K2Y2SnS6 (C2/m) by r²SCAN+rVV10 -> Bader partial charge averaged over K sites 0.82 e, Bader partial charge averaged over Y sites 2.04 e, Bader partial charge averaged over Sn sites 1.72 e, Bader partial charge averaged over S sites -1.24 e
hexagonal FeGa₃Sr₂ (P6₃/mmc, no. 194) by r2SCAN -> imaginary part of the dielectric constant due to interband transitions at 0.5 eV 48, imaginary part of the dielectric constant due to interband transitions at 0.75 eV 49, imaginary part of the dielectric constant due to interband transitions at 1 eV 52, imaginary part of the dielectric constant due to interband transitions at 1.25 eV 38, imaginary part of the dielectric constant due to interband transitions at 1.5 eV 31, imaginary part of the dielectric constant due to interband transitions at 2 eV 15
triclinic Ca₂FeO₆W (P1̄, no. 2) by r²SCAN+U -> calculated electronic band gap 1.6 eV
orthorhombic GeRh₅Zr₂ (Pbam, no. 55) by r2SCAN (remark: metallic, and in good metals electrons carry most of the heat) -> B/G 2.30, longitudinal elastic wave velocity (vl) 5.71 km/s, transverse speed of sound 3.00 km/s, vm 3.35 km/s, Debye temperature 402 K, minimum lattice thermal conductivity 1.1 W/(m K)